Computed values

compound; symmetry; system; theory; result
NbAlSb; P4/nmm; -; r²SCAN; "shear modulus 71 GPa; Young's modulus 178 GPa"
ScRh2Ga; Fm-3m; (100) surface; r²SCAN; work function 3.67 eV
Y5AgCdBi; Fmmm; -; r²SCAN; energy of formation -0.46 eV/atom
Cs2SiI6; Fm-3m; (1 1 0) face; r²SCAN; surface energy 0.10 J/m2
Al7IrW12O48; P1; -; r²SCAN; volume 15.6 Å³/atom
Li3Sc4O5; P-3m1; (0001) face; r2SCAN+rVV10; surface energy 0.59 J/m2
Ca15LuYSi7O32; Pm; -; a learned potential, on a structure that the potential relaxed and DFT didn't; "volume by a learned potential, on a structure that it relaxed and DFT didn't 13.87 Å³ per atom; formation energy by a learned potential, on a structure that it relaxed and DFT didn't -3.450 eV per atom; energy above rivals by a learned potential, on a structure that it relaxed and DFT didn't 46 meV per atom"
CaAl2SiC3; P63mc; -; r²SCAN; volume 12.1 Å³/atom
La4PdGa12; Im-3m; (3 1 0) face; r²SCAN; surface energy 1.00 J/m2
Lu6PtCl10; P-1; -; r2SCAN+rVV10; "density 6.00 g/cm³; energy above competing phases 58 meV/atom; cohesive energy 4.90 eV/atom"
Al4SiC4; I-42m; -; r²SCAN; energy of formation -0.05 eV/atom
LiV3O8; P2_1/m; -; r²SCAN; net moment 0.00 μB/atom
AlSbO4; I4_1md; start: r²SCAN; GW (G₀W₀@r2SCAN); calculated band gap 4.35 eV
TaMoFeCoSi2; Pmn2_1; -; r2SCAN+rVV10; "largest atomic moment 0.93 μB; magnetisation 0.00 T; size of the spin polarisation at Fermi level 0.00 %; lead of parallel spins over the best other order -16 meV per magnetic atom"
LaP5O14; P2_1/c; -; r²SCAN; net moment 0.00 μB/atom
Ba12Lu22AgScO48; P1; -; r²SCAN; volume 14.9 Å³/atom
K2S2O7; C2/c; -; r²SCAN; electronic permittivity by r2SCAN 2.26
Gd6MnO12; R-3; -; r²SCAN; net moment 2.26 μB/atom
CsCdZn3Ga3Al2Te3Se9; P1; (1 -1 0) face; r2SCAN+rVV10; surface energy 0.49 J/m2
SrAl2C2; Fddd; -; HSE; "calculated least direct gap 1.86 eV; calculated band gap with spin-orbit coupling 1.64 eV"
Ba3V2O7; I4/mmm; -; r2SCAN+U; energy of formation -2.91 eV/atom
CaCN2; R-3m; -; HSE; calculated least direct gap 5.64 eV
KIr2O4; R-3m; -; r²SCAN; "shear modulus 37 GPa; Young's modulus 98 GPa"
Zr2TiMoSi2; P-4m2; -; r²SCAN; bulk modulus 161 GPa